DFT results

Co5GaC2 (Immm)
functional: GGA-PBEsol
remark: doubtful
spin polarisation near the Fermi level: -10.94 %

AgCeCu2 (P63/mmc)
functional: GGA-PBEsol
remark: doubtful
spin polarisation near the Fermi level: 46.15 %

CaCuF6 (C2/m)
functional: GGA-PBEsol
remark: doubtful
spin polarisation near the Fermi level: 32.67 %

MnCo2Pb (Fm-3m)
functional: GGA-PBEsol
remark: doubtful
spin polarisation near the Fermi level: 47.83 %